Computed values

1. trigonal Ba$_{3}$YRu$_{2}$O$_{9}$ (space group No. 164): HSE06 hybrid DFT computed gap of one spin 3.39 eV
2. hexagonal YAgSi (space group No. 189): r2SCAN meta-GGA formation energy -0.64 eV/atom
3. NH4KI2 (space group I41/amd): r2SCAN meta-GGA distance to the next valence band 0.00 eV
4. AgCu2F8 (space group I222): r2SCAN meta-GGA site moments (Ag) 0.54 μB
5. trigonal Cs$_{3}$PmV$_{2}$O$_{8}$ (space group No. 164): r2SCAN meta-GGA (remark: 4f levels left out) energy above hull 0.0 meV/atom, density 4.65 g/cm³
6. triclinic NiPd$_{2}$Cu$_{3}$ (space group No. 2): r2SCAN meta-GGA states at the Fermi level per eV per atom of its element (Ni 3d) 1.53, states at the Fermi level per eV per atom of its element (Pd 4d) 0.42, states at the Fermi level per eV per atom of its element (Cu 3d) 0.16
7. hexagonal Ni$_{3}$RuRh$_{3}$ (space group No. 176): r²SCAN+SOC magnetic anisotropy constant 0.47 MJ/m³, magnetic anisotropy energy 0.085 meV per magnetic atom, magnetic anisotropy field 2.7 T, magnetic hardness parameter 1.76, bound on the energy product 38 kJ/m³, spin magnetisation 0.44 T
8. Ni3Zn2Ga2 (space group R-3m): r2SCAN meta-GGA electrons per atom (filled shells, Ga 4p) 2.7, band centre from the Fermi level (filled shells, Ga 4p) -4.02 eV